compound & space group & case & theory & remark & result \\
\hline
lutetium-doped wurtzite GaN (16.7% of cation sites) & - & (0001) film at +1% biaxial strain, one quasi-random Ga40Lu8N48 cell, lowest unconstrained path found for polarization reversal in 48 formula units & r2SCAN+rVV10 & - & volume per cation site (at the transition state) 24.72 Å³; c/a ratio (at the transition state) 1.592; theoretical band gap (at the transition state) 2.08 eV \\
Ge(100)-(2×1):H, one H per surface dimer atom & - & reaction Ge-H* + Hf(NEtMe)4 → Ge-Hf(NEtMe)3* + HNEtMe (ligand exchange on a hydrogen-ended surface), 1.28 nm² cell & ωB97M-V//r2SCAN+rVV10 & not checked against measurements & adsorption energy before reaction (negative if bound) -1.00 eV; reaction energy (from the separated reactants to the separated products) -0.64 eV; reaction energy (from the separated reactants to the adsorbed products, before desorption) -1.15 eV; desorption energy of the gaseous product 0.51 eV \\
B-Ta$_{2}$O$_{5}$ & C2/c & substitutional silicon impurity at the tantalum site (Si$_\text{Ta}$) & DD-RSH-CAM & this method missed its lab check & highest stable charge 3 e; lowest stable charge -1 e \\
decomposition of chemisorbed or physisorbed AlH(CH$_{3}$) to surface-bound Al(CH$_{3}$) and H on Al/Ni-terminated NiAl(110) & - & - & harmonic transition-state theory on rev-vdW-DF2 & this method missed its lab check on barriers & log10 of the forward rate constant in s⁻¹ (200 °C) 12.6; log10 of the forward rate constant in s⁻¹ (300 °C) 12.7; log10 of the forward rate constant in s⁻¹ (400 °C) 12.8; log10 of the backward rate constant in s⁻¹ (300 °C, per site at unit coverages) 11.5 \\